DFT results

Compound & Space group & System & Method & Remark & Result \\
\hline
monoclinic HfO2 & P21/c & Ni on Hf's site, charge 0, spin 1, about C1 symmetry, nucleus: Ni with 6 O at 1.86 to 2.18 Å, part of the defect and with the most spin & r²SCAN on HSE06 geometries & not checked against measurements; the ground state is unsure & C_Q(⁶¹Ni) -27.7 MHz \\
4H-silicon carbide & P63mc & Ni_Si, 4H polytype, charge -2, spin 1, on the hexagonal site of Si, about C3v symmetry, nucleus: Ni with 4 C at 2.01 to 2.03 Å, part of the defect and with the most spin & DD-PBE0 on HSE06 geometries & not checked against measurements & C_Q(⁶¹Ni) -46.9 MHz \\
bixbyite In2O3 & Ia-3 & Ni on In's site, charge 0, spin 1/2, on the In site with 6 O at a mean 2.18 Å, about Ci symmetry, nucleus: Ni with 6 O at 1.96 to 2.18 Å, part of the defect and with the most spin & r²SCAN on HSE06 geometries & not checked against measurements & C_Q(⁶¹Ni) -29.5 MHz \\
diamond cubic silicon & - & Ni_Si, charge -1, spin 1/2, about Cs symmetry, nucleus: Ni with 4 Si at 2.23 to 2.27 Å, part of the defect and with the most spin & HSE06 & not checked against measurements; not the lowest state that a search found; the ground state is unsure & C_Q(⁶¹Ni) -44.8 MHz; η 0.21 \\